Simulation summary

Q: What does PBEsol ΔSCF on HSE06 geometries give for a Si atom (bonded to 4 O at 1.60 to 1.62 Å; 5.6 Å into the amorphous SiO2 from the interface) (the higher in binding energy of 2 such) in a stack of SiO2 on (001)-oriented Si (remark: atoms' shifts narrowly missed their lab check; one small model of the interface; the frozen core made Si's shifts 12% too large in test molecules; includes this model's interface dipole)?
A: The Si 2p CLS vs. mean BE inside the Si is 3.83 eV, the initial-state contribution to the Si 2p core-level shift relative to the mean line inside the Si is 1.44 eV and the final-state contribution to the Si 2p core-level shift relative to the mean line inside the silicon is 2.39 eV.

Task: estimate the r2SCAN result for an In atom (bonded to 6 O; 3.90 Å from the defect) at interstitial H (charge -1; as H on metal; nearest metals Zn at 1.7 Å, In at 2.0 Å, In at 3.0 Å, Zn at 3.1 Å and In at 3.5 Å) in In-Ga-Zn oxide (amorphous, 5:1:3 metal atomic ratio) (remark: not checked against measurements; a learned potential made the glass; usually not the lowest form at this charge; without the cell's charged background, about 0.2 eV higher per unit of positive charge; with the core hole its sign may differ).
Answer: initial-state In 1s core-level binding energy shift relative to the In average in the defect-free film 0.13 eV and initial-state contribution to the In 1s binding energy shift, referenced to the same atom with no defect present -0.07 eV

Task: estimate the PBEsol on rescaled r2SCAN geometries result for O trapped at a vacancy of Si in Pd2Si in P-62m (the lowest of the inequivalent Si sites, O next to 1 Si, host Si displaced off the lattice sites) (remark: not checked against measurements).
Answer: Eb of interstitial O to the vacancy (no ZPE, Eb > 0 for attraction) 0.79 eV and trapping energy of interstitial oxygen at the vacancy (positive if trapping is favourable, including r2SCAN zero-point energy) 0.80 eV

Q: What does RPBE//rev-vdW-DF2 give for the reaction CH3CH2CH2C* → CH3CH2CHC* + H* on Rh(211)?
A: The activation energy from the adsorbed reactant is 0.39 eV.

Task: estimate the r2SCAN result for a self-supporting film (orientation (001), thickness 1.49 nm) of TiSi2 (titanium disilicide) in Fddd (slab of 7 atomic planes, indexed with a shortest and c longest) (remark: this method missed its lab check on elements' work functions).
Answer: work function Φ 3.63 eV

Task: estimate the LDA on r2SCAN+rVV10 geometries result for a substrate-free ZrO2 film 8 cation layers thick, cut parallel to the (-111) plane of the monoclinic P21/c crystal (surface oxygen replaced by fluorine (2 F per O), 4 O exchanged per side per 44 Å²) (remark: not checked against measurements).
Answer: γ_surf (mean of both faces, relative to the crystal and free HF and H2O at 0 K) -1.27 J m⁻², formation energy relative to bulk monoclinic P21/c and gas-phase HF and H2O at 0 K -219.2 meV per cation, E(products) − E(reactants) per O replaced by 2 F when the clean slab reacts with HF and liberates H2O -1.772 eV and absolute vacuum-level difference between the two surfaces 0.00 eV

Task: estimate the DD-PBE0 on HSE06 geometries result for a pair made of a B dopant on a Si site and a C dopant on an O site in low quartz (silicon dioxide) (charge 0, spin 1/2, about C1 symmetry, nucleus: O with 1 B at 1.35 Å and 1 Si at 1.61 Å, 2.46 Å from the atom with the most spin).
Answer: a_iso(¹⁷O) -21.5 MHz, uniaxial hyperfine constant b of the oxygen-17 nucleus (A∥ = a + 2b) -2.12 MHz, eQV_zz/h at the ¹⁷O nucleus -5.43 MHz and ∫(ρ↑ − ρ↓) dV over the atom's Voronoi cell 0.015 electrons

Q: What does rev-vdW-DF2 on r2SCAN+rVV10 geometries give for one H2O molecule in glassy Ga2O3 (remark: not checked against measurements; a learned potential made the glass; for the intact gas, which may also react with the glass; may be too low, as a cell with no path isn't counted; in some cells the gas reacts beyond the saddle, or one of the path's saddles is unconfirmed, so the barrier may be too low)?
A: The barrier to permeation (highest point of the easiest path through the glass, relative to the free gas, median from one cell) is 2.38 eV.

Q: What does r2SCAN ΔSCF on r2SCAN+rVV10 geometries give for a C atom (bonded to H, 2 C and Ru; one of 7 alike) of intact adsorbed Ru(EtCp)2 on Ir(111) (clean surface) (coverage 0.98 × 10¹⁴ cm⁻²) (remark: its lab check passed, but had no case like this; partly dissociated, with a bond stretched by over 18%; at best metastable, as a reacted form is lower)?
A: The BE(C 1s) relative to the Fermi edge with single-line experimental calibration is 284.65 eV.

Task: estimate the r2SCAN ΔSCF on r2SCAN+rVV10 geometries result for a Cl atom (bonded to 3 Cu of the surface) of reacted POCl3 (split into Cl2OP (on Cu) and Cl (on Cu)) on Cu(111) (clean surface) (coverage 1.14 × 10¹⁴ cm⁻²) (remark: not checked against measurements; other products may be lower).
Answer: Cl 2p3/2 binding energy plus the adsorbate-free surface's work function minus the 2p3/2 binding energy of Cl bonded to P in gaseous POCl3 -4.07 eV, initial-state term of ΔEB(Cl 2p3/2) relative to Cl attached to P in POCl3 gas, after adding the work function Φ of the adsorbate-free surface -0.89 eV and final-state component ΔE_final of the Cl 2p3/2 shift from Cl bonded to P in POCl3 gas, after addition of the work function of the surface without adsorbate -3.18 eV

Task: estimate the LAK on r2SCAN geometries result for a Ga atom (bonded to 4 O; 2.88 Å from the defect) at an O vacancy holding one H (charge +1; as H on metal; the missing O was bonded to 1 Ga and 3 Zn; nearest metals Zn at 1.7 Å, Zn at 1.9 Å, Zn at 2.2 Å, Ga at 2.9 Å and Zn at 2.9 Å) in In-Ga-Zn oxide (amorphous, 1:3:6 metal atomic ratio) (remark: such values missed their lab check; a learned potential made the glass).
Answer: quadrupole interaction constant C_Q of the ⁷¹Ga nucleus 38.1 MHz

Task: estimate the LDA result for perovskite LaLuO3 ((001) film at -1% biaxial strain, space group P21/m) (remark: not checked against measurements; 4f levels left out).
Answer: computed bandgap 4.45 eV

Task: estimate the harmonic transition-state theory on optB88-vdW//rev-vdW-DF2 result for the reaction MoON* → MoN* + O* on Mo/N-terminated β-Mo2N(001) (remark: the same calculation in rev-vdW-DF2 missed its lab check on barriers).
Answer: lg(k_fwd/s⁻¹) at 200 °C 0.2, lg(k_fwd/s⁻¹) at 300 °C 2.5, lg(k_fwd/s⁻¹) at 400 °C 4.0 and log10 kb (s⁻¹ per site, unit coverages) at 300 °C 9.3

Task: estimate the r2SCAN + Landauer transport result for the C11b MoSi2(110) / about 5 Å of melt-quenched TiN / C11b MoSi2(110) junction (mean over 3 small models, layers listed bottom up, close-packed rows aligned) (remark: this method missed its lab check on sharp joins of pure metals; a learned potential made the glass; the film has reacted with the leads; sensitive to the cell, as the crystal has few channels).
Answer: area-normalized resistance 19.8 fΩ m²

Task: estimate the LAK result for oxygen vacancy in a metal-insulator-metal structure with amorphous Al2O3 and Ru(0001) electrodes (in amorphous Al2O3, 3.5 Å from the outermost electrode layer at interface 1, site with 3 Al nearest neighbours, areal density 10.5×10¹³ cm⁻²) (remark: one site in one model).
Answer: change in the electrode's Bader electron count caused by the defect 1.17

Task: estimate the rev-vdW-DF2 result for SiN(C(CH3)(NCH3))(CH3) adsorbed on the mixed Co/Si-terminated CoSi(100) surface.
Answer: shortest interfacial N–Si bond, adsorbate N to surface Si 1.92 angstrom, shortest interfacial N–Co bond, adsorbate N to surface Co 2.03 angstrom, shortest interfacial C–Co bond, adsorbate C to surface Co 2.36 angstrom, shortest interfacial Si–Co bond, adsorbate Si to surface Co 2.33 angstrom, nearest-neighbor distance from adsorbate Si to surface Si 2.47 angstrom and maximum C–N bond distance in the adsorbate 1.48 angstrom

Q: What does r2SCAN give for m-HfO2 (space group P21/c) with substitutional Y at 6.25% and Si at 3.12% of cation sites plus charge-compensating vacancies at 1.56% of O sites (fully relaxed, single Hf29Y2SiO63 SQS) (remark: not checked against measurements)?
A: The energy above the polar orthorhombic phase (Pca2_1) is -49.3 meV per formula unit.

Q: What does LAK on r2SCAN geometries give for an O vacancy holding one H (charge 0; as H on metal; the missing O was bonded to 2 Ga and 1 Zn; nearest metals Zn at 1.9 Å, Ga at 2.0 Å, Ga at 2.5 Å, Ga at 2.7 Å and Ga at 3.2 Å) in amorphous oxide of Ga and Zn in the atomic ratio 2:1 (remark: not checked against measurements; a learned potential made the glass; this form is never the stable one in HSE06)?
A: The square root of the second central moment of the full EPR spectrum due to In, Ga and H hyperfine interactions is 136.3 mT, the standard deviation of the complete electron paramagnetic resonance line shape from hyperfine coupling to all indium, gallium and hydrogen nuclei but the single largest contributor is 2.7 mT and the participation ratio P of the spin distribution (~170-atom cell, whole cell = 1) is 0.028.

Task: estimate the harmonic transition-state theory on r2SCAN+rVV10//rev-vdW-DF2 result for the reaction Ni(dmap)2* → Ni(CH3N(CH2)CH2CH(CH3)O)(dmap)* + H* on Ni-terminated δ-Ni2Si(100) (axes b < a < c) (dmap: 1-dimethylamino-2-propoxide) (remark: the same calculation in rev-vdW-DF2 missed its lab check on barriers).
Answer: lg(k_fwd/s⁻¹) at 200 °C 1.4, lg(k_fwd/s⁻¹) at 300 °C 3.4, lg(k_fwd/s⁻¹) at 400 °C 4.8, log10 kb (s⁻¹ per site, unit coverages) at 300 °C -2.1 and log10 of the reactive sticking coefficient at 300 °C 0.0

Task: estimate the r2SCAN result for an O atom (bonded to 1 In, 1 Ga and 2 Zn; to 1 Ga and 2 Zn without the defect; 3.55 Å from the defect) at an O vacancy (charge +2; the missing O was bonded to 1 Ga and 3 Zn; nearest metals Zn at 2.1 Å, Zn at 2.1 Å, Ga at 2.1 Å, Zn at 2.3 Å and Ga at 3.1 Å) in amorphous InGaZnO4 (remark: not checked against measurements; a learned potential made the glass; without the cell's charged background, about 0.2 eV higher per unit of positive charge; with the core hole its sign may differ).
Answer: initial-state O 1s core-level binding energy shift relative to the O average in the defect-free film 0.31 eV and initial-state contribution to the O 1s binding energy shift, referenced to the same atom with no defect present 0.28 eV

Q: What does ωB97X-D3(BJ) give for gaseous Mo(CO)⁺ (sextet, cation of: carbonylmolybdenum)?
A: The harmonic wave number ν̃ of vibration 1 of 4 in order of increasing energy is 264 cm-1, the harmonic wave number ν̃ of vibration 2 of 4 in order of increasing energy is 266 cm-1, the harmonic wave number ν̃ of vibration 3 of 4 in order of increasing energy is 286 cm-1 and the harmonic wave number ν̃ of vibration 4 of 4 in order of increasing energy is 2292 cm-1.

Task: estimate the PBEsol + SOC + Landauer transport result for the Al-rich antiphase boundary formed on (1 1 1) between domains of CsCl-type OsAl displaced by 1/2[1 -1 1] (remark: the same calculation in r2SCAN missed its lab check on pure metals' clean boundaries).
Answer: area-normalized resistance 1.33 fΩ m², average electron reflection coefficient 62.4 % and Landauer conductance per unit area 0.4682 ×10¹⁵ S/m²

Q: What does rev-vdW-DF2 give for the CH3CH(CH2)NC(CH3)NCH(CH3)CH3* + O* → CH3CH(CH)NC(CH3)NCH(CH3)CH3* + OH* step on the (0001) surface of Co (remark: not checked against measurements)?
A: The surface reaction energy ΔE, each adsorbate in its own cell is 0.23 eV.

Task: estimate the transition-state theory on r2SCAN+rVV10 result for tricarbonyl(trimethylenemethane)ruthenium adsorbed on a full inhibitor layer of aniline (bound by aniline → C6H6N* + ½ H2; 2.6 per nm²) on bare Mo(110) (1.54 nm² cell, gas at 10 Pa) (remark: not checked against measurements; with estimated vibrations).
Answer: log10 of the equilibrium fractional coverage by the intact molecule at 250 °C, ignoring reactions -9.3